First-principles data

Cd5TeSe4 (No. 156), (10-10) facet, top layer Cd5Te2Se3, then Cd5Se5, from the bulk band edges by HSE06 hybrid DFT => ionization energy 5.66 eV
C3H6N7NaO2 (No. 15), (11-2) facet, top layer H (out of CH2NO2), then N (out of HN2), N, C (out of CN2), CN, 2 N (out of CN2), HN (out of HN2), CNO (out of CH2NO2), Na2H5 (out of Na2H6), CH2NO2, HN2, N, CN2, CN, CN, CN2, N, HN2, CH2NO2 and Na2H6, from the bulk band edges by r²SCAN+rVV10 => ionization energy 7.16 eV
Ag2NiGaF7 (No. 74), (011) facet, top layer Ag (out of AgNi2Ga), then 3 F, from the bulk band edges by r²SCAN+U => ionization energy 6.49 eV
C15H12CoN6O3 (No. 2), (100) facet, top layer N (out of CNH2), then N, C (out of C3NH), C, C, 2 C, H, C2NH (out of C3NH), C, C, NH, CH2 (out of CNH2) and H, from the bulk band edges by r²SCAN+rVV10 => ionization energy 5.61 eV
Sr3Ga2P4 (No. 15), (001) facet, top layer half a plane of Sr, then GaP, from the bulk band edges by HSE06 hybrid DFT => ionization energy 3.74 eV
CdSnAsP (No. 24), (011) facet, top layer half a plane of As, then Cd, from the bulk band edges by r²SCAN+rVV10 => ionization energy 4.69 eV
ErCu3Fe4O12 (Im-3), (100) surface, ending in half a plane of Fe over 2 O, from the bulk band edges by HSE06 hybrid DFT (remark: 4f levels left out) => ionization energy 7.37 eV
CaMgSnO4 (No. 74), (001) facet, top layer Ca, then 2 O, from the bulk band edges by HSE06 hybrid DFT => ionization energy 5.81 eV
InF2 (No. 15), (100) facet, top layer half a plane of In, then F, from the bulk band edges by HSE06 hybrid DFT => ionization energy 5.19 eV
Ba2Sc2O5 (No. 15), (110) facet, top layer half a plane of O, then O and Ba, from the bulk band edges by r2SCAN meta-GGA => ionization energy 5.00 eV
SrO2 (C2/c), (110) surface, ending in O over Sr, from the bulk band edges by HSE06 hybrid DFT => ionization energy 5.67 eV
C6H12CaMnO12 (No. 15), (31-1) facet, top layer H (out of CH4O), then H, HO (out of HO2), half a plane of H2O2, O (out of HO2), CH3O (out of CH4O) and O, from the bulk band edges by HSE06 hybrid DFT => ionization energy 5.91 eV
Ca3Al2N4 (P21/c), (010) surface, ending in N over CaAl, from the bulk band edges by HSE06 hybrid DFT => ionization energy 3.79 eV
Sr2Mn(PO4)(P2O7) (P21/c), (010) surface, ending in Sr (out of SrMnPO3) over O, O (out of PO3), O, PO2 (out of PO3), MnPO (out of SrMnPO) and 2 O, from the bulk band edges by HSE06 hybrid DFT => ionization energy 7.48 eV
K3Ta2AsS11 (No. 9), (010) facet, top layer half a plane of K, then S, half a plane of K and S, from the bulk band edges by HSE06 hybrid DFT => ionization energy 4.94 eV
BaSr5O6 (No. 12), (10-1) facet, top layer BaSr5O6, then BaSr5O6, from the bulk band edges by HSE06 hybrid DFT => ionization energy 4.42 eV